## BaCrN2 (Cmce)
r2SCAN meta-GGA results
bulk modulus B: 89 GPa